Calculated properties

Compound, Case, Method, Remark, Result
amorphous SiO2 with 4.1 OH/nm², "reaction [C11H19O2]* + Ru(tmm)(CO)3 → [C11H19O2]Ru(tmm)(CO)2* + CO (Ru(tmm)(CO)3 = tricarbonyl(trimethylenemethane)ruthenium) at a full inhibitor layer of 2,2,6,6-tetramethyl-3,5-heptanedione (enol) (bound by Hthd + OH* → C11H19O2* + H2O; 1.4 per nm²), less one molecule per cell,, 1.45 nm² cell, gas at 10 Pa", transition-state theory on optB88-vdW//r2SCAN+rVV10, "not checked against measurements; from a constrained structure, not a true saddle; one patch of a glass that a learned potential made; the slab has a lower form; with estimated vibrations", log10 of the rate constant of the reaction from the adsorbed state in s⁻¹ (250 °C) -28.0
amorphous Al2O3 with 7.2 OH/nm², "reaction [C2H3O2]* + WF6 → F* + [C2H3O2]WF5* at a full inhibitor layer of acetic acid (bound by AcOH + OH* → C2H3O2* + H2O; 5.4 per nm²), less one molecule per cell,, 1.11 nm² cell, gas at 10 Pa", transition-state theory on ωB97M-V//r2SCAN+rVV10, not checked against measurements; one patch of a glass that a learned potential made; the reference layer relaxed to a lower form; the slab has a lower form; with estimated vibrations, log10 of the rate constant of the reaction from the adsorbed state in s⁻¹ (400 °C) 5.7
amorphous Si3N4 with 4.3 NH2 and 4.3 NH per nm², "reaction N-H* + Hf(NMe2)4 → N-Hf(NMe2)3* + HNMe2 (Hf(NMe2)4 = tetrakis(dimethylamido)hafnium) at a full inhibitor layer of benzotriazole (bound by benzotriazole + NH2* → C6H4N3* + NH3; 3.4 per nm²), 1.16 nm² cell, gas at 10 Pa", transition-state theory on HSE06-D3(BJ)//r2SCAN+rVV10, "not checked against measurements; from a constrained structure, not a true saddle; its edge-sharing tetrahedra may be unusually reactive; one patch of a glass that a learned potential made; the slab has a lower form; with estimated vibrations", log10 of the rate constant of the reaction from the adsorbed state in s⁻¹ (250 °C) -33.0
amorphous HfO2 with 6.7 OH per nm², "reaction Ru(tmm)(CO)3 → Ru(tmm)(CO)2* + CO (Ru(tmm)(CO)3 = tricarbonyl(trimethylenemethane)ruthenium) at a full inhibitor layer of acetic acid (bound by AcOH + OH* → C2H3O2* + H2O; 6.7 per nm²), less one molecule per cell,, 1.19 nm² cell, gas at 10 Pa", transition-state theory on optB88-vdW//r2SCAN+rVV10, "not checked against measurements; a surface atom is drawn up, over an unknown barrier; from a constrained structure, not a true saddle; one patch of a glass that a learned potential made; with estimated vibrations", log10 of the rate constant of the reaction from the adsorbed state in s⁻¹ (250 °C) -31.1